DFT results

| Crystal | Symmetry | System | Theory | Remark | Result |
|---|---|---|---|---|---|
| intermetallic NiAg2Al5 | #160 | (11-20) surface, 4.3 Å film | PBEsol | doubtful: the cells may differ in a second way, such as a distortion that only some of them made, so their differences needn't come from the stated change | surface energy 1.20 J/m² |
| holmium ruthenium silicide (HoRu2Si2) | #139 | (100) surface, 4.1 Å film | PBEsol | - | largest spin moment on one atom 3.560 μB |
| zirconium telluride (Zr3Te2) | #139 | - | LDA | - | density of states within about 0.4 eV of the Fermi level 0.766 states/eV per atom |
| magnesium beryllium zinc telluride (MgBeZnTe3) | #156 | neutral Te vacancy (V_Te) (next to 3 Be and 1 Zn), 24-atom cell | HSE06 | - | mean outward shift of the defect site's first shell of neighbours 0.003 Å; largest shift of a host atom 1.578 Å |
| niobium tungsten nickel germanide (NbWNi2Ge2) | #31 | - | SevenNet-0 (machine-learned potential) | - | bulk modulus 197 GPa |
| MgSc2CSb | #10 | - | vdW-DF-C09 | - | density of states within about 0.4 eV of the Fermi level 0.476 states/eV per atom |
| LaCu2Bi2S2O4 | #139 | neutral S vacancy (V_S), 33-atom cell, from the pure elements | PET-MAD-S 1.6 (machine-learned potential) | doubtful: it includes the strain energy of another functional's geometry | defect formation energy 1.23 eV |
| rubidium lithium cadmium fluoride (Rb2LiCdF6) | #225 | neutral Li on the Cd site (Li_Cd), 40-atom cell | HSE06 | doubtful: the average over energy may be far from the value at the Fermi level itself, and can even change the other way | density of states within about 0.4 eV of the Fermi level 0.688 states/eV per atom |
| intermetallic LaPt4Pd | #187 | In replacing Pd (In_Pd), 1 in 6 | HSE06 | - | substitution energy -0.25 eV |
| intermetallic LaFeSn3 | #107 | - | OFR2 | - | density of states within about 0.4 eV of the Fermi level 0.616 states/eV per atom |
| ScSbS3 | #11 | - | HSE03 | - | theoretical band gap 1.14 eV |
| Sn2Ge3Si | #8 | - | PBEsol | - | bulk modulus 60 GPa |
| CoI2O6 | P21 | (001) surface, 9.3 Å film | r2SCAN+rVV10 | doubtful: it includes the strain energy of another functional's geometry | surface energy 0.74 J/m² |
| intermetallic TiPdZn2 | #216 | (110) surface, 4.3 Å film | PBEsol | - | work function 4.50 eV |
| CoNi3 | R-3m | - | PBEsol | - | density of states within about 0.2 eV of the Fermi level 1.222 states/eV per atom; mean Fermi velocity 2.957 10⁵ m/s; spin polarisation near the Fermi level -72.86 %; shear modulus (Hill average) 115.5 GPa; Young's modulus (Hill average) 297.6 GPa; elastic constant C11 421.8 GPa |
| intermetallic TaRhCu4 | #216 | Pd replacing Cu (Pd_Cu), 25% Pd | r2SCAN+SOC | - | density of states within about 0.4 eV of the Fermi level 0.535 states/eV per atom |
| ε-Au3In | - | (001) surface, 10.3 Å film | optB88-vdW | - | theoretical band gap 0.00 eV |
| barium silver silicide (BaAgSi) | #194 | - | PBEsol | - | elastic constant C33 70.11 GPa; elastic constant C44 21.71 GPa; Poisson's ratio (Hill average) 0.321; longitudinal speed of sound in a polycrystal 3.774 km/s; transverse speed of sound in a polycrystal 1.938 km/s; elastic Debye temperature 215.7 K |
| intermetallic Sr2Au3Ga6 | #189 | - | MACE-MPA-0 (machine-learned potential) | - | shear modulus (Hill average) 21.00 GPa; Young's modulus (Hill average) 55.93 GPa; elastic constant C11 93.59 GPa; elastic constant C12 46.50 GPa; elastic constant C13 39.84 GPa; elastic constant C33 68.37 GPa |
| Mg2GeO4 | #55 | (010) surface, 9.0 Å film | rigid-ion Morse (force field) | - | surface energy 1.58 J/m² |
| strontium nickel phosphide (SrNi4P2) | #65 | (100) surface, 9.7 Å film | r2SCAN | - | work function 4.12 eV |
| intermetallic LaAu2Ag2 | #139 | (100) surface, 4.0 Å film | HISS | doubtful: it includes the strain energy of another functional's geometry | surface energy 1.03 J/m² |
| niobium vanadium oxide (NbVO5) | #62 | Ga replacing vanadium (Ga_V), 1 in 4 | HISS | doubtful | theoretical widest gap near the Fermi level 2.113 eV; net spin moment of the cell 2 μB |
| D88 Ti5Si3 | - | Au replacing Ti (Au_Ti) (15-fold site), 1 in 20 | PBEsol | - | density of states within about 0.4 eV of the Fermi level 0.708 states/eV per atom |